We ran HSE06 on r2SCAN+rVV10 geometries on a free-standing (001) film of 8 cation layers cut from polar orthorhombic (Pca21) ZrO2 (polar axis c, with 2 H2O taken up on each face and 1 × (H⁺ taken off on the positive face and H⁺ added on the negative face) per 27 Å² cell) (remark: not checked against measurements; rough, as the bare film leaves this phase) and found that its H2O uptake energy per cell with respect to the clean slab (negative values favor uptake) is -4.781 eV.
We ran one-shot HSE06 on r2SCAN+rVV10 orbitals and geometries on a polar o-phase (Pca21) Hf0.5Zr0.5O2 (011) film with 12 layers of metal ions and vacuum on both sides (polar axis c, Hf and Zr in alternate planes, with 3 H2O taken up on each face and 1 × (H⁺ taken off on the positive face and H⁺ added on the negative face) per 37 Å² cell) (remark: not checked against measurements; rough, as the bare film leaves this phase) and found that its H2O uptake energy per cell with respect to the clean slab (negative values favor uptake) is -6.554 eV.
When a T-phase (P42/nmc) HfO2 (100) film with 8 layers of metal ions and vacuum on both sides (indexed on a 3.6 × 3.6 × 5.2 Å cell, with 1 × (O replaced by NH) on each face per 37 Å² cell) is calculated with r2SCAN on r2SCAN+rVV10 geometries (remark: not checked against measurements; the film left that phase as it relaxed, and what it became depends on the search; rough, as the bare film leaves this phase), the substitution energy relative to the clean slab, per O replaced by NH, with NH3 as reactant and H2O as by-product (negative if exothermic) is 1.222 eV.